Computed values

Calculations on the reaction SiH3OC(CH3)(CHC(CH3)(O))* → SiH2OC(CH3)(CHC(CH3)(O))* + H* on Si-terminated NiSi2(111) with r²SCAN+rVV10//rev-vdW-DF2 (remark: the same calculation in rev-vdW-DF2 missed its lab check; a lower, chelated state may have been missed) yield an E_TS − E_IS, with the adsorbed reactant as initial state of 0.73 eV.